formula, symmetry, case, theory, remark, result
TiCoCu, No. 129, -, DFT (r2SCAN), -, net moment 0.29 μB per atom
Hf₂AlC MAX phase, No. 194, -, N12, -, density of states within about 0.2 eV of the Fermi level 0.268 states/eV per atom; shear modulus (Hill average) 110.7 GPa; Young's modulus (Hill average) 267.6 GPa; elastic constant C11 322.6 GPa; elastic constant C12 73.52 GPa; elastic constant C13 81.05 GPa
cadmium iodide, -, two-dimensional structure, DFT-PBEsol, -, electron affinity 3.83 eV
Mg3Cd2HgSe6, P3m1, -, DFT-PBEsol, -, mean electron mass 0.09 electron masses
CuGaTeS, Cc, -1% biaxial strain in the (001) plane, hybrid DFT (HSE06), -, volume 22.7 Å³ per atom
KCu4As3, P4/mmm, -, hybrid DFT (HSE06), -, calculated band gap 0.00 eV
C₁₀H₁₀Cl₄N₂Pt, No. 12, under 3 GPa, rVV10, -, lowest optical phonon at the zone centre (negative if imaginary) 62.17 cm⁻¹
HfTi₂PdNi₃As₄, No. 6, -, MACE-MPA-0 (machine-learned potential), -, energy of formation -0.70 eV per atom
SiGe₃N₄O₂, No. 1, under biaxial strain of +1.5% in the (001) plane, DFT-PBEsol, -, "mean in-plane stress, positive in tension 3.312 GPa"
RuTeCl, C2/m, -, r²SCAN+rVV10, -, density 6.629 g/cm³; mean distance to the nearest neighbour 2.460 Å; lattice constant a 11.70 Å; lattice constant b 3.795 Å; lattice constant c 6.633 Å; β of the conventional cell 116.0 °
CrTa₄NbSi₆, No. 10, -, DFT-PBEsol, -, energy of formation -0.04 eV per atom
RuO4, C2/c, at 3 GPa, SCAN, -, mean electron mass 2.36 electron masses
Rb₃ReH₆, No. 225, -, DFT (r2SCAN), -, lattice constant a 8.877 Å; density 4.261 g/cm³; mean distance to the nearest neighbour 2.143 Å
Hg₂Sn₂AsSb₃, No. 42, -, DFT (r2SCAN), -, density of states within about 0.4 eV of the Fermi level 0.156 states/eV per atom; energy relative to the C2 order 15.49 meV/atom
Ba₂CdSeO₆, No. 225, -, hybrid DFT (HSE06), -, calculated smallest direct gap 1.770 eV
La₈P₄Se₂S, No. 12, "ε_[010] = -0.8%, uniaxial", HSE12+SOC, -, calculated band gap 0.00 eV
Y₇In₂Se₃, No. 12, under biaxial strain of +3% in the (001) plane, DFT (r2SCAN), -, longest distance from Se to its first shell of neighbours 2.941 Å; strain normal to the (001) plane -2.831 %
Y₂Ga₂Se, No. 166, under biaxial strain of +3% in the (0001) plane, hybrid DFT (HSE06), -, calculated band gap 0.00 eV
ZnInAsSe, No. 160, under biaxial strain of +4.5% in the (0001) plane, hybrid DFT (HSE06), -, onset of strong absorption (10 per μm) 2.318 eV; reflectance at 589 nm 26.48 %; refractive index at 589 nm 3.073; extinction coefficient at 589 nm 0.359; refractive index at 193 nm 1.682; extinction coefficient at 193 nm 2.104
Li8Cu, C2/m, -, DFT-PBEsol, -, density 1.245 g/cm³; mean distance to the nearest neighbour 2.718 Å; lattice constant a 9.990 Å; lattice constant b 2.838 Å; lattice constant c 12.20 Å; β of the conventional cell 113.3 °
BaPdP, P63/mmc, -, DFT-PBEsol, -, density of states within about 0.2 eV of the Fermi level 0.638 states/eV per atom; shear modulus (Hill average) 30.59 GPa; Young's modulus (Hill average) 80.97 GPa; elastic constant C11 133.8 GPa; elastic constant C12 81.64 GPa; elastic constant C13 41.17 GPa
C₂As₂F₁₂N₂Te₄, No. 14, -, MS0, doubtful, hole mass (harmonic mean over directions) 5.282 m_e
Zn₂CdSnO₄, No. 44, -, hybrid DFT (HSE06), -, mean electron mass 0.68 electron masses
TlCu₂BiCl₆, No. 148, -, DFT (r2SCAN), -, lattice constant a 6.910 Å; density 4.227 g/cm³; mean distance to the nearest neighbour 2.366 Å